DFT results

Na2SbBr5 (P-1, No. 2) (window: 150 450) was studied in HSE06+D3 (remark: with a line 86% as strong at 186 cm⁻¹), where its HSE06 frequency of the most intense Raman mode in the 150–450 cm⁻¹ range equals 198 cm^-1.

The (11-2) surface of Ni3Pt7 (C2/m) was studied in r2SCAN meta-GGA, where its specific surface energy equals 1.69 J/m^2.

corundum-type Mg4Ta2O9 (P-3c1) was studied in r2SCAN, quasi-harmonic to first order, where its r2SCAN-calculated average linear thermal expansivity at T = 300 K equals 8.1 10⁻⁶/K, its average linear thermal expansion coefficient from 300 to 1000 K calculated with r2SCAN equals 9.8 10⁻⁶/K, its average Grüneisen parameter at 300 K (r2SCAN) equals 1.35 and its isochoric temperature derivative of pressure at 300 K from r2SCAN equals 3.82 MPa/K.

The (0001) facet of B9C2N9 (R3m, No. 160) was studied in r2SCAN meta-GGA, where its specific surface energy equals 3.30 J/m^2.

Within r2SCAN meta-GGA, Ca7Si2Bi2 (R-3m, No. 166) is found to have a net magnetization of 0.00 μB/atom.

Within r2SCAN+rVV10, PtSbSe (P2_13, No. 198) is found to have a computed bandgap energy of 0.00 eV.

Within r2SCAN meta-GGA, InNb2O6 (C2/m, No. 12) is found to have a net magnetization of 0.00 μB/atom.

platinum disulfide (P6_3mc, No. 186) was studied in G0W0 from r2SCAN, with spin-orbit coupling where it matters, averaged at 300 K, over all directions, where its average electron effective mass (G0W0) equals 0.39 m_e.

Within r2SCAN meta-GGA, the (101) facet of barium orthogermanate (P2_1/c, No. 14) is found to have a specific surface energy of 0.76 J/m^2.

The (0001) facet of MgNbO3 (R-3, No. 148) was studied in r2SCAN meta-GGA, where its specific surface energy equals 1.17 J/m^2.

magnesium silicon arsenide (Pna2_1, No. 33) was studied in r2SCAN meta-GGA, where its mass density equals 3.57 g/cm^3, its E_hull (compound itself excluded from the hull) equals -18 meV/atom and its cohesive energy E_c equals 3.45 eV/atom.

SrPtO3 (Cmcm) (temperature: 300) was studied in r2SCAN meta-GGA, where its κ_L along c at 300 K (r2SCAN-BTE) equals 22.50 W/(m K).

Bi2NiO4 (P4/ncc) (temperature: 600, bands: hse06, carriers: holes, doping: 19) was studied in AMSET without the carriers' screening of phonons (r2SCAN's bands fitted to HSE06's, with spin-orbit coupling), where its p-type Seebeck coefficient S (10¹⁹ cm⁻³, 600 K, AMSET) equals 559 μV/K, its (S²σ)_max for hole doping (AMSET, T = 600 K) equals 6.2 μW/(cm K²), its maximum p-type power factor along the best axis at 600 K from AMSET equals 18.4 μW/(cm K²), its p-type power factor anisotropy at 600 K (AMSET, best-axis peak over worst-axis value at the same doping) equals 116.8 and its ZT_max (p-type, T = 600 K, κ_ph assumed) equals 0.32.

Within HSE06 hybrid DFT, Al2Ge2O7 (C2/c, No. 15) is found to have a computed direct band gap of 5.61 eV, a computed band gap with SOC of 5.61 eV, a mass density of 4.07 g/cm^3 and an E_hull (compound itself excluded from the hull) of 12 meV/atom.

Within r2SCAN meta-GGA, SiC4 (Pn-3m, No. 224) (temperature: 300) is found to have a κ_L along c at 300 K (r2SCAN-BTE) of 4.75 W/(m K).

Within r2SCAN+rVV10, LiTaI6 (R-3, No. 148) is found to have a bulk modulus B_0 of 18 GPa.

Within r2SCAN+U, Na4NiO3 (Cc, No. 9) (remark: the magnetic order is undecided) is found to have a highest magnetic moment on any atom of 1.52 μ_B, a net magnetization of 0.00 T and an energy of the lowest non-ferromagnetic order relative to the ferromagnetic state of 0.0 meV per magnetic atom.

Within r2SCAN+rVV10, silver dicyanamide (P2_1/m, No. 11) is found to have an E_f of 0.39 eV/atom.

Si2Te3 (P-31m) was studied in Eliashberg theory (on r2SCAN's linear response, with PBEsol's spin-orbit correction), where its product λ⟨ω²⟩ of EPC constant and mean square phonon frequency in r2SCAN, with any SOC correction equals 173 meV² and its r2SCAN logarithmically averaged phonon energy ħω_log, with the spin-orbit coupling correction if any equals 10.3 meV.

Hg3S2O7 (P1) was studied in rev-vdW-DF2, where its mass density equals 5.92 g/cm^3 and its E_hull (compound itself excluded from the hull) equals 45 meV/atom.

BaPdP2O7 (C2/m, No. 12) was studied in r2SCAN+rVV10, where its modulus of rigidity (G) equals 20 GPa and its E equals 53 GPa.

Within r2SCAN meta-GGA, the (001) facet of ErNi2P2 (I4/mmm, No. 139) (no spin) is found to have a specific surface energy of 1.50 J/m^2.

The (100) facet of Hf2Zr2Os2PdPtSb4 (Pmm2, No. 25) was studied in r2SCAN meta-GGA (remark: may be polar), where its specific surface energy equals 1.71 J/m^2.

Hf4CN3 (Cmmm, No. 65) was studied in r2SCAN meta-GGA, where its mass density equals 13.49 g/cm^3, its E_hull (compound itself excluded from the hull) equals 8 meV/atom, its cohesive energy E_c equals 7.66 eV/atom and its density of states at the Fermi energy equals 0.26 per eV per atom.

Within HSE06+D3, nitrosonium tetrafluoroborate (Pnma, No. 62) is found to have a computed bandgap energy of 4.84 eV.

Within r2SCAN meta-GGA, ZrTi4Sn3O16 (Pc) is found to have an E_f of -2.81 eV/atom.

CaMgPdSn (F-43m, No. 216) was studied in r2SCAN+rVV10, where its mass density equals 5.92 g/cm^3, its E_hull (compound itself excluded from the hull) equals 227 meV/atom, its cohesive energy E_c equals 3.50 eV/atom and its density of states at the Fermi energy equals 0.21 per eV per atom.

Within r2SCAN meta-GGA, FeCoSi4 (R-3m, No. 166) (remark: the magnetic order is undecided) is found to have a net magnetization of 0.00 μB/atom.

Within Boltzmann equation in r2SCAN, GaGe6As (I-42m) (temperature: 300) is found to have an average lattice thermal conductivity at 300 K (r2SCAN) of 35.5 W/(m K), a worst-direction phonon thermal conductivity k_ph at 300 K (Boltzmann transport, r2SCAN) of 33.33 W/(m K), a ratio of largest to smallest principal lattice thermal conductivity at 300 K from the phonon Boltzmann equation at the r²SCAN level of 1.10, an average relative linewidth ⟨Γ/ω⟩ at 300 K from the r2SCAN phonon Boltzmann equation of 0.48 % and an off-diagonal fraction κ_OD/κ_L at 300 K (BTE, r2SCAN) of 1.00 %.

AcTaO4 (Pbca, No. 61) was studied in r2SCAN meta-GGA, where its net magnetization equals 0.00 μB/atom.

K4Ba3Bi7O21 (R-3m, No. 166) was studied in r2SCAN+rVV10, where its photon-energy span of the optically clear window above the lowest-lying plasmon mode equals 0.33 eV, its energy width of the hyperbolic regime equals 0.00 eV, its CIELAB chroma equals 7, its lightness index L* equals 36, its a* (redness/greenness) equals -5 and its b* value equals -5.

Within r2SCAN+rVV10, the (0001) facet of CsKAs (R-3m, No. 166) is found to have a specific surface energy of 0.17 J/m^2.